r2SCAN+rVV10 predicts that methoxo(methyl)bis(methylcyclopentadienyl)hafnium adsorbed on chlorinated monoclinic HfO2(-111), with 2.3 terminal Cl and 6.9 bridging Cl per nm² (1.31 nm² cell) (remark: includes the strain of a crowded layer) has a closest approach of the molecule's H to any surface Cl atom of 2.79 Å and a net charge of the adsorbed molecule by Bader charge analysis of 0.01 e.

r2SCAN+rVV10 gives MoOF4 adsorbed on a full inhibitor layer of acetic acid (bound by AcOH → C2H3O* + O* + ½ H2; 3.9 per nm²) on Mo(110) (clean surface) (in-plane cell area 1.54 nm²) (remark: not checked against measurements) a molecular adsorption energy (negative if bound) of -1.98 eV.

transition-state theory on r2SCAN+rVV10 gives the reaction [CH3S]* + Ru(tmm)(CO)3 → [CH3S]Ru(tmm)(CO)2* + CO (Ru(tmm)(CO)3 = tricarbonyl(trimethylenemethane)ruthenium) at a full inhibitor layer of methanethiol (bound by MeSH → CH3S* + ½ H2; 6.1 per nm²) on bare Cu(111) (1.48 nm² cell, gas at 10 Pa) (remark: not checked against measurements; an unconfirmed saddle; with estimated vibrations) a log₁₀ of the net reaction rate per surface site (s⁻¹) at 150 °C, side reactions ignored of -19.2, a log₁₀ of the net reaction rate per surface site (s⁻¹) at 250 °C, side reactions ignored of -15.8 and a log₁₀ of the net reaction rate per surface site (s⁻¹) at 350 °C, side reactions ignored of -13.4.

transition-state theory on ωB97M-V//r2SCAN+rVV10 predicts that the reaction Ru(tmm)(CO)3 → Ru(tmm)(CO)2* + CO (Ru(tmm)(CO)3 = tricarbonyl(trimethylenemethane)ruthenium) at a full inhibitor layer of 1,3-diisopropylimidazol-2-ylidene (bound by IiPr + H* → C9H17N2*; 0.7 per nm²) on amorphous SiO2 surface bearing 4.1 OH groups per nm² (1.45 nm² supercell, gas pressure 10 Pa) (remark: not checked against measurements; an unconfirmed saddle; one patch of a glass that a learned potential made; the slab has a lower form; with estimated vibrations) has a log₁₀ of the net reaction rate per surface site (s⁻¹) at 150 °C, side reactions ignored of -14.2, a log₁₀ of the net reaction rate per surface site (s⁻¹) at 250 °C, side reactions ignored of -11.9 and a log₁₀ of the net reaction rate per surface site (s⁻¹) at 350 °C, side reactions ignored of -10.2.

transition-state theory on r2SCAN+rVV10 predicts that the reaction Ir(MeCp)(chd) → Ir(chd)* + MeCp* (Ir(MeCp)(chd) = (1,3-cyclohexadiene)(methylcyclopentadienyl)iridium) on Ru(0001) (clean surface) (1.01 nm² supercell, gas pressure 10 Pa) (remark: this method missed its lab check on sticking probabilities; a higher saddle may lie on the way; crowded by its periodic images; the adsorbed molecule has a nearly broken bond) has a log₁₀ of the net reaction rate per surface site (s⁻¹) at 150 °C, side reactions ignored of 4.1, a log₁₀ of the net reaction rate per surface site (s⁻¹) at 250 °C, side reactions ignored of 4.1, a log₁₀ of the net reaction rate per surface site (s⁻¹) at 350 °C, side reactions ignored of 4.0 and a log₁₀ of the net reaction rate per surface site (s⁻¹) at 450 °C, side reactions ignored of 3.9.

rev-vdW-DF2//r2SCAN+rVV10 predicts that the reaction Hf(NEtMe)4 → Hf(NEtMe)3* + NEtMe* (Hf(NEtMe)4 = tetrakis(ethylmethylamido)hafnium) at a full inhibitor layer of butanethiol (bound by BuSH → C4H9S* + ½ H2; 6.1 per nm²) on W(110) (clean surface) (in-plane cell area 1.48 nm²) (remark: not checked against measurements; a surface atom is drawn up, over an unknown barrier; from a constrained structure, not a true saddle) has an energy of the transition state with respect to the separated reactants of 10.12 eV, an E_TS − E_IS, with the adsorbed state as initial state (IS) of 10.63 eV and an E_TS(inhibited) − E_TS(uninhibited), each at its best site of 12.83 eV.

optB88-vdW//r2SCAN+rVV10 gives the reaction Ru(cymene)(chd) → Ru(cymene)* + chd* (Ru(cymene)(chd) = (1,3-cyclohexadiene)(p-cymene)ruthenium) at a full inhibitor layer of aniline (bound by aniline → C6H6N* + ½ H2; 4.5 per nm²), less one molecule per cell, on bare (100) face of TiN (in-plane cell area 1.78 nm²) (remark: not checked against measurements; a structure isn't fully relaxed; from a constrained structure, not a true saddle; its electronic state is in doubt; the inhibitors move aside, over an unknown barrier) an E_TS − E_IS, with the adsorbed state as initial state (IS) of 5.66 eV.